* double perovskite EuBa$_{2}$SbO$_{6}$: BLYP spin moment of Eu 5.96 μB
* EuIn$_{2}$As$_{2}$ (P6$_{3}$/mmc): DFT (PBE) spin moment of Eu 6.80 μB
* cubic europium(II,III) sulfide (No. 220): B3LYP spin moment of Eu 6.42 μB
* monazite europium(III) phosphate: PBE+D3 spin moment of Eu 6.06 μB
* cubic europium (No. 229): AM05 spin moment of Eu 7.02 μB; vs experimental value: Eu (bcc, Im-3m): ordered moment 5.9 μB (for Eu, helicoidal structure)
* cubic ETO: PBE0 spin moment of Eu 6.82 μB
* orthorhombic Ga$_{2}$EuSe$_{4}$ (No. 70): rVV10 spin moment of Eu 6.79 μB
* tetragonal EuLi$_{2}$GeS$_{4}$ (No. 121): DFT (r2SCAN) spin moment of Eu 6.85 μB
* KEuGeS4 (P21): DFT (r2SCAN) spin moment of Eu 6.36 μB
* tetragonal europium diselenide (No. 140): optB86b-vdW spin moment of Eu 6.69 μB
* rock-salt europium(II) sulfide (No. 225): revPBE+D3 spin moment of Eu 6.69 μB
* cubic europium difluoride (No. 225): BEEF-vdW spin moment of Eu 6.81 μB